First-principles data

1. Ru-Co compound Ru2Co (space group P-6m2), (11-20) slab, slab thickness = 6.6 Å: r²SCAN WF 4.4 eV
2. NaOsOCl4 (space group C2/m), free-standing 2D crystal, 1L: r2SCAN+D3(BJ) (remark: doubtful) cleavage energy Ecl 0.2 J m⁻²
3. In2Ga2N3As (space group P3m1): optPBE-vdW electronic density of states near the Fermi level (within about 0.4 eV) 0.081 states/eV per atom
4. Ir4Cu (space group I4/m), (101) surface, 12.8 Å film: SCAN+rVV10 WF 5.1 eV